- stephanite (Ag$_{5}$SbS$_{4}$): r²SCAN crystallographic density D$_{x}$ 6.17 g/cm³, ΔE vs. competing phases 8 meV atom⁻¹, E$_{coh}$ per atom 3.05 eV per atom [experiment: density 6.26 g/cm³ (stephanite)]
- Ra$_{7}$O$_{4}$I$_{6}$ (C2/m): r²SCAN+rVV10 crystallographic density D$_{x}$ 6.41 g/cm³, ΔE vs. competing phases 93 meV atom⁻¹, E$_{coh}$ per atom 4.20 eV per atom
- Rb$_{4}$CrAsP$_{2}$ (I4/m): r²SCAN+rVV10 crystallographic density D$_{x}$ 3.53 g/cm³, E$_{coh}$ per atom 2.59 eV per atom, electronic density of states at the Fermi level N(E$_{F}$) 0.461 per eV per atom
- YbCoGa$_{5}$ (P4/mmm): r²SCAN crystallographic density D$_{x}$ 8.33 g/cm³, ΔE vs. competing phases -15 meV atom⁻¹, E$_{coh}$ per atom 3.41 eV per atom, electronic density of states at the Fermi level N(E$_{F}$) 0.39 per eV per atom
- Ruddlesden-Popper Sr2HfO4 (I4/mmm): GGA-PBE crystallographic density D$_{x}$ 6.36 g/cm³, ΔE vs. competing phases 23 meV atom⁻¹, E$_{coh}$ per atom 6.29 eV per atom
- Cs2NaInH6 (Fm-3m): r²SCAN crystallographic density D$_{x}$ 3.92 g/cm³, ΔE vs. competing phases 3 meV atom⁻¹, E$_{coh}$ per atom 2.10 eV per atom
- Mn$_{3}$IrH (P-4m2): r²SCAN crystallographic density D$_{x}$ 10.33 g/cm³, E$_{coh}$ per atom 4.07 eV per atom, electronic density of states at the Fermi level N(E$_{F}$) 0.367 per eV per atom
- LaRu$_{2}$Ga$_{3}$ (P6/mmm): GGA-PBE crystallographic density D$_{x}$ 8.34 g/cm³, ΔE vs. competing phases 60 meV atom⁻¹, E$_{coh}$ per atom 4.68 eV per atom, electronic density of states at the Fermi level N(E$_{F}$) 0.93 per eV per atom
- CsIO2 (Amm2): r²SCAN+rVV10 crystallographic density D$_{x}$ 5.15 g/cm³, E$_{coh}$ per atom 2.93 eV per atom
- LiBa2In (Fm-3m): r²SCAN crystallographic density D$_{x}$ 4.13 g/cm³, E$_{coh}$ per atom 2.31 eV per atom
- La$_{2}$ReO$_{5}$N (Pc): r²SCAN crystallographic density D$_{x}$ 6.79 g/cm³, ΔE vs. competing phases 59 meV atom⁻¹, E$_{coh}$ per atom 6.49 eV per atom
- BaIn$_{4}$Te$_{3}$ (I4/mcm): r²SCAN+rVV10 crystallographic density D$_{x}$ 6.15 g/cm³, ΔE vs. competing phases 128 meV atom⁻¹, E$_{coh}$ per atom 3.16 eV per atom, electronic density of states at the Fermi level N(E$_{F}$) 0.04 per eV per atom
- TlCrCl$_{3}$ (C2/c): r²SCAN+U+rVV10 crystallographic density D$_{x}$ 4.80 g/cm³, ΔE vs. competing phases -11 meV atom⁻¹
- tetragonal zircon bismuth orthovanadate (I4$_{1}$/amd): r²SCAN crystallographic density D$_{x}$ 6.26 g/cm³, ΔE vs. competing phases -61 meV atom⁻¹, E$_{coh}$ per atom 5.17 eV per atom [experiment: density 6.25 g/cm³ (dreyerite, X-ray)]
- K3SeS2 (P31m): r²SCAN+rVV10 crystallographic density D$_{x}$ 2.32 g/cm³, ΔE vs. competing phases 5 meV atom⁻¹, E$_{coh}$ per atom 3.05 eV per atom
- ScNiSi2 (Immm): r²SCAN crystallographic density D$_{x}$ 4.51 g/cm³, ΔE vs. competing phases 24 meV atom⁻¹, E$_{coh}$ per atom 5.25 eV per atom, electronic density of states at the Fermi level N(E$_{F}$) 0.36 per eV per atom
- Mn2TiMoO6 (P1, no. 1): r²SCAN+U crystallographic density D$_{x}$ 5.14 g/cm³
- Ca$_{5}$Ge (I4/mcm): GGA-PBE crystallographic density D$_{x}$ 2.15 g/cm³, ΔE vs. competing phases 155 meV atom⁻¹, E$_{coh}$ per atom 2.37 eV per atom, electronic density of states at the Fermi level N(E$_{F}$) 0.64 per eV per atom
- YNiBeSi$_{2}$ (I-4m2): r²SCAN crystallographic density D$_{x}$ 4.87 g/cm³, ΔE vs. competing phases -8 meV atom⁻¹, E$_{coh}$ per atom 5.10 eV per atom, electronic density of states at the Fermi level N(E$_{F}$) 0.22 per eV per atom
- CsEuI$_{3}$ (Pnma): GGA-PBE crystallographic density D$_{x}$ 4.37 g/cm³, ΔE vs. competing phases -11 meV atom⁻¹, E$_{coh}$ per atom 2.94 eV per atom
- Mg$_{2}$ZrC$_{2}$ (P-3m1): r²SCAN crystallographic density D$_{x}$ 4.12 g/cm³, ΔE vs. competing phases 261 meV atom⁻¹, E$_{coh}$ per atom 5.01 eV per atom
- barium fluoroberyllate (BaBeF$_{4}$) (F-43m): r²SCAN+rVV10 crystallographic density D$_{x}$ 4.11 g/cm³, ΔE vs. competing phases 211 meV atom⁻¹, E$_{coh}$ per atom 5.38 eV per atom
- butter of antimony (SbCl$_{3}$) (Pnma): r²SCAN+rVV10 crystallographic density D$_{x}$ 3.35 g/cm³, E$_{coh}$ per atom 2.78 eV per atom [experiment: density 3.14 g/cm³ (from unit cell), cohesive energy 2.61 eV per atom (heats of formation)]
- Ba$_{2}$CuO$_{2}$I$_{2}$ (P2$_{1}$/m): r²SCAN+rVV10 crystallographic density D$_{x}$ 5.58 g/cm³, ΔE vs. competing phases 57 meV atom⁻¹, E$_{coh}$ per atom 4.41 eV per atom